Simulation summary

Ti3Mn2Hg (space group #123) was studied in DFT-r2SCAN, where its ρ_calc equals 7.83 g/cm^3, its signed distance to the hull of all other phases (positive above) equals -2 meV per atom, its energy of cohesion equals 3.62 eV/atom and its total DOS at the Fermi energy equals 0.78 per eV per atom.
Rb3FeO3 (space group #12) was studied in DFT-r2SCAN, where its ρ_calc equals 4.27 g/cm^3, its signed distance to the hull of all other phases (positive above) equals 1 meV per atom and its energy of cohesion equals 3.77 eV/atom.
MgRh2Sn (space group Fm-3m) was studied in DFT-r2SCAN, where its ρ_calc equals 9.34 g/cm^3, its signed distance to the hull of all other phases (positive above) equals -48 meV per atom, its energy of cohesion equals 4.63 eV/atom and its total DOS at the Fermi energy equals 0.40 per eV per atom.
W7Mo (space group #166) was studied in DFT-r2SCAN, where its ρ_calc equals 18.08 g/cm^3, its signed distance to the hull of all other phases (positive above) equals -1 meV per atom, its energy of cohesion equals 7.68 eV/atom and its total DOS at the Fermi energy equals 0.37 per eV per atom.
In the lab, Pb3O4 (minium, P42/mbc) shows a density of 9.1 g/cm³ (given as specific gravity). In the lab, Pb3O4 (tetragonal, P42/mbc) shows a cohesive energy of 3.3927 eV per atom (0 K). Pb3O4 (space group #55) was studied in r2SCAN+rVV10, where its ρ_calc equals 9.87 g/cm^3, its signed distance to the hull of all other phases (positive above) equals 19 meV per atom and its energy of cohesion equals 4.14 eV/atom.
Within DFT-r2SCAN, LiY12Co6 (space group #204) is found to have a ρ_calc of 5.06 g/cm^3, a signed distance to the hull of all other phases (positive above) of 37 meV per atom, an energy of cohesion of 4.21 eV/atom and a total DOS at the Fermi energy of 0.94 per eV per atom.
SrCaCu(PO4)2 (space group Cm) was studied in r2SCAN+U, where its ρ_calc equals 3.59 g/cm^3 and its signed distance to the hull of all other phases (positive above) equals 11 meV per atom.
Ti3SbN (space group #221) was studied in DFT-r2SCAN, where its ρ_calc equals 6.26 g/cm^3, its signed distance to the hull of all other phases (positive above) equals 149 meV per atom, its energy of cohesion equals 5.26 eV/atom and its total DOS at the Fermi energy equals 0.67 per eV per atom.